First-principles data

According to hybrid DFT (HSE06), Ca6 S1 Se4 (C2) has a density of 3.230 g/cm³, a mean distance to the nearest neighbour of 2.902 Å, a lattice constant a of 7.174 Å, a lattice constant b of 12.45 Å, a lattice constant c of 7.178 Å and a β of the conventional cell of 109.3 °.
At the DFT (r2SCAN) level, Mo1 N1 V1 (P31m) (lattice parameters set to TiMoN values) shows a mean distance to the nearest neighbour of 2.049 Å and a mean distance from the V site to its 3 nearest neighbours of 2.030 Å.
According to r2SCAN+rVV10, Al4 Cu1 Ru3 (Pmmm) has a density of states within about 0.2 eV of the Fermi level of 0.230 states/eV per atom.
According to DFT (PBEsol), Br4 Cl2 In1 Sr2 Tl1 (Pm) has a formation energy of -1.76 eV per atom.
At the r2SCANh level, Ca5 O6 V1 (C2/m) (uniaxially strained by -1% along [010]) (remark: not the ground state) shows a calculated band gap of 2.40 eV.
According to PET-OMat-S (machine-learned potential), Bi1 Br5 I1 Na2 Tl1 (P1) has a volume of 37.0 Å³ per atom.
At the r2SCAN+D3(BJ)-ATM level, La1 Na2 Sb1 Te4 (P2/m) shows a calculated smallest direct gap of 1.539 eV.
According to MACE-MPA-0 (machine-learned potential), Ba2 O2 Te1 (C2/m) (remark: without LO-TO splitting) has a highest zone-center phonon of 887 cm⁻¹.